1. beta-strontium orthosilicate (P21/c, #14), Ag_Sr (8-fold site), 1 in 8: r2SCAN lattice constant a 5.754 Å, lattice constant b 7.102 Å, lattice constant c 11.16 Å, mean distance from the doped site to its 8 nearest neighbours 2.635 Å, change in volume per atom -0.312 %
2. La4PdAg3 (P4/mmm): AM05 density of states within about 0.4 eV of the Fermi level 1.049 states/eV per atom
3. La2Pd3Ge5 (C2/c), neutral Ge-on-Pd antisite (5-fold site), 40-atom cell, from the pure elements: PBEsol formation energy 1.80 eV
4. ordered Sn1.5Ge0.5SiN4 (R3m, #160), C_N (next to 2 Si and 2 Sn), 1 in 16: LDA (remark: doubtful: it includes the strain energy of another functional's geometry) substitution energy 3.57 eV
5. Ti4CrPd3 (P4/mmm), (110) surface, 10.3 Å film: PBEsol work function 4.29 eV
6. PbHgZn2Te4 (Pmm2, #25), Te_i^0, 32-atom cell, from the pure elements: SevenNet-l3i5+D3(BJ) (machine-learned potential) formation energy 0.51 eV
7. (11-20) SrHfB2C2 surface (P-3m1, #164), 8.9 Å film: r2SCAN work function 2.42 eV
8. (0001) VSn2 surface (P6222, #180), 9.7 Å film: r2SCAN (remark: doubtful) surface energy 0.63 J/m2
9. NbW3Se5Te3 (Cm, #8), V_Se^0 (site 1 of 5), 24-atom cell, from the pure elements: PET-MAD-S 1.6 (machine-learned potential) (remark: doubtful: it includes the strain energy of another functional's geometry) formation energy 3.77 eV
10. Ta3Co6AsP5 (P31m, #157), middle pair: HSE06 (remark: doubtful: it includes the strain energy of another functional's geometry) interaction energy of the pair (negative for attraction) -0.031 eV
11. (11-20) PbSn2S3 surface (P-3m1, #164), 4.1 Å film: sX-LDA theoretical smallest direct gap 1.855 eV
12. ordered In3Se1.5S2.5 (R3m, #160), Pb_In (next to 4 S), 1 in 12: HSE06 density of states within about 0.4 eV of the Fermi level 0.249 states/eV per atom
13. (001) rocksalt thorium monocarbide surface (Fm-3m, #225), 10.6 Å film: r2SCAN surface energy 0.86 J/m2
14. GaAlTe3 (Cc, #9): PBEsol (remark: without LO-TO splitting) highest zone-center phonon 344 cm-1
15. MnPdTe (R3m, #160), Cd_Mn, 1 in 8: PBEsol density of states within about 0.4 eV of the Fermi level 0.267 states/eV per atom, spin polarisation near the Fermi level -13.93 %, net spin moment of the cell 4.884 μB, largest spin moment on one atom 4.198 μB
16. full-Heusler TiMn2Al: r2SCAN (remark: doubtful) volume 13.8 Å³/atom
17. Ba3Ti2SnO9 (P-3m1, #164), V_Ti^0, 30-atom cell: r2SCAN net spin moment of the cell 4 μB, largest spin moment on one atom 0.643 μB
18. (010) ZnAl3 surface (C2/m, #12), 8.4 Å film: vdW-DF3-opt1 work function 4.03 eV
19. CaZnTeO5 (C2/c, #15), Cd_Zn, 1 in 4: PBEsol substitution energy 1.41 eV
20. rock-salt TiN (Fm-3m): HSE12s density of states within about 0.4 eV of the Fermi level 0.315 states/eV per atom
21. Ti3Hf2C2N3 (C2, #5), O_C (next to 2 Hf and 4 Ti), 1 in 10: PBEsol substitution energy -3.46 eV
22. CaPd2Sn (Pmmn), (010) surface, 10.2 Å film: r2SCAN mean distance to the nearest neighbour 2.737 Å, distance between the film's outermost nuclei 9.525 Å, shortest distance between two atoms 2.635 Å
23. calcium peroxide (C2/c, #15): MACE-MPA-0 (machine-learned potential) formation energy -2.12 eV/atom [experiment: CaO2 (I4/mmm): formation enthalpy = -157.5 kcal/mol]
24. (110) ZrRhAs surface (F-43m, #216), 8.5 Å film: LDA electron affinity 4.08 eV